{"formula": "In2Se", "sg": "Cmcm", "case": "(001) surface, 15.0 Å film", "xc": "GGA-PBEsol", "workfunction [eV]": 4.20}
{"formula": "Ba3MoO6", "sg": "C2/m", "case": "Lu-on-Ba substitution (6-fold site), 1 in 12", "xc": "r²SCAN", "total spin magnetic moment of the cell [μ_B]": 1, "maximum local spin moment [μ_B]": 0.293}
{"formula": "InO6SbSr2", "sg": "P21/c", "case": "neutral Sr-on-Sb antisite, 40-atom cell, from the pure elements", "xc": "MACE-MPA-0 (machine-learned potential)", "formation energy E_f [eV]": 4.16}
{"formula": "V2MnPd8", "case": "(100) film, about 13 Å thick (on the ordered crystal's own axes), with Au for the outermost Pd", "xc": "GGA-PBEsol", "remark": "doubtful", "N(E) within ~0.2 eV of EF [states/eV per atom]": 1.036, "spin polarisation of the electronic states near the Fermi level [%]": 16.94, "maximum local spin moment [μ_B]": 3.902}
{"formula": "Ag4IS2Sn2Te5Zn2", "sg": "P1", "case": "far pair", "xc": "MS0", "remark": "doubtful: it includes the strain energy of another functional's geometry", "pair association energy (negative favors association) [eV]": 0.037}
{"formula": "(10-10)-oriented GaRu3Sc4 surface", "sg": "R-3m", "case": "5.2 Å film", "xc": "r2SCAN+SOC", "computed energy gap [eV]": 0.00}
{"formula": "15R-CSi", "xc": "DD-RSH-CAM", "computed max. energy gap near EF [eV]": 3.116, "computed HOMO-LUMO energy gap ΔEHL [eV]": 3.116, "experiment": "band gap 3.0 eV (15R, indirect)"}
{"formula": "(110)-oriented AgAu2Zn surface", "sg": "P4/mmm", "case": "10.4 Å film", "xc": "GGA-PBEsol", "remark": "doubtful", "workfunction [eV]": 4.67}
{"formula": "AsGa2In3Sb4", "sg": "P1", "case": "Mg-on-In substitution (next to 1 As and 3 Sb), 1 in 9", "xc": "optB88-vdW", "computed HOMO-LUMO energy gap ΔEHL [eV]": 0.000}
{"formula": "La8P4Se3", "sg": "C2/m", "xc": "rev-vdW-DF2", "remark": "doubtful: it includes the strain energy of another functional's geometry", "E_form [eV atom⁻¹]": -1.70}
{"formula": "AgInTe2", "sg": "Pna21", "xc": "r2SCAN+rVV10", "computed max. energy gap near EF [eV]": 0.610, "computed HOMO-LUMO energy gap ΔEHL [eV]": 0.610, "experiment": "AgInTe2 (I-42d): band gap 1.0 eV (approximate)"}
{"formula": "MgS2TeZn2", "sg": "P3m1", "case": "neutral Mg-on-Zn antisite (next to 1 S and 3 Te), 54-atom cell, from the pure elements", "xc": "PET-OMat-S (machine-learned potential)", "formation energy E_f [eV]": -0.62}
{"formula": "GeLa8S3Se4", "sg": "R-3m", "xc": "r²SCAN", "N(E) within ~0.4 eV of EF [states/eV per atom]": 0.483}
{"formula": "Al3InLa2Pd4", "sg": "C222", "case": "neutral Pd-on-Al antisite (4-fold site), 30-atom cell, from the pure elements", "xc": "SevenNet-0 (machine-learned potential)", "remark": "doubtful: it relaxed to a cell whose proportions differ from the given one's by over 8%", "formation energy E_f [eV]": -0.05}
{"formula": "Cd5Se6Zn", "sg": "P1", "case": "neutral missing Se atom (site 5 of 6), 24-atom cell, from the pure elements", "xc": "SCAN+rVV10", "remark": "doubtful: it includes the strain energy of another functional's geometry", "formation energy E_f [eV]": 2.92}
{"formula": "(100)-oriented Ca2HfO4 surface", "sg": "Pbam", "case": "8.5 Å film", "xc": "HISS", "computed minimum direct energy gap [eV]": 4.113}